Computed values

Within RPBE//r2SCAN+rVV10, the reaction Hf* + 4 F* + 3 HCOOH(g) → Hf vacancy + HfF(HCOO)3(g) + 3 HF(g) at a top Hf atom (originally bonded to 5 F and 1 O) on amorphous HfO2 with 6.7 F per nm² (1.19 nm² cell) (remark: r2SCAN+rVV10 missed its lab check on which materials etch; one patch of a glass that a learned potential made; the surface is metastable, as it has a lower form) is found to have an overall reaction energy per atom removed of 2.70 eV.
Within HSE06 on r2SCAN geometries, an O atom (bonded to 1 In and 2 Ga at 1.79 to 2.26 Å) in low-density amorphous structure of InGaZnO4 at 5.24 grams per cubic centimetre (defect-free, melt-quenched sample 3) (remark: such values missed their lab check; a learned potential made the glass) is found to have a quadrupole coupling C_Q of ¹⁷O of -5.58 MHz.
Within r2SCAN meta-GGA, the mixed molybdenum/silicon-terminated (100) surface of the A15 compound Mo3Si after adsorption of one H atom per simulation cell (surface cell area 95 Å²) (remark: not checked against measurements) is found to have a fraction of reflected electrons that keep their in-plane wavevector of 0.81 and a fraction of electrons reflected into another band of 0.42.
Within r2SCAN+rVV10, one Na atom on free-standing graphene with a divacancy whose 4 rim atoms are replaced by N and O in turn (at the transition state for passing through) is found to have a distance from the sheet's mid-plane of 0.00 Å, a Bader charge of Na of 0.86 e, a Hirshfeld moment of Na of 0.00 μB, a net spin moment of 0 μB, a shortest Na-N distance of 2.01 Å and a shortest Na-O distance of 2.03 Å.
Lu-doped wurtzite AlN with Lu on 16.7% of cation sites (film orientation (0001), -2% biaxial strain, single quasi-random Al40Lu8N48 supercell, mono-domain) was studied in DFT (PBEsol) (remark: not checked against measurements), where its piezoelectric constant e33 equals 1.41 C/m², its piezoelectric constant e31 equals -0.76 C/m², its piezoelectric constant e15 equals -0.49 C/m² and its piezoelectric constant e31,f of a clamped film equals -1.32 C/m².
Within PBE0-D3(BJ), the gas-phase reaction SiMe3(OMe) + H2O → SiMe2(OH)(OMe) + CH4 is found to have a reaction enthalpy at 298 K of -106.3 kJ/mol and a reaction entropy at 298 K and 1 bar of -7 J/(mol K).
gaseous Si(tBu)Cl (name: (tert-butyl)chlorosilicon) was studied in ωB97M-V//ωB97X-D3(BJ) (remark: not checked against measurements), where its adiabatic electron affinity equals 0.89 eV.
A free-standing 1.47 nm thick (110) film of RhAl [Pm-3m] (7 atomic layers, 300 K, current along [001]) was studied in RPBE on rescaled r2SCAN geometries (remark: not checked against measurements), where its ballistic conductance per width (Fermi level shifted by -0.2 eV) equals 10.1 G₀/nm, its ballistic conductance per width (Fermi level shifted by -0.1 eV) equals 10.9 G₀/nm, its ballistic conductance per width (Fermi level shifted by +0.1 eV) equals 11.0 G₀/nm and its ballistic conductance per width (Fermi level shifted by +0.2 eV) equals 10.9 G₀/nm.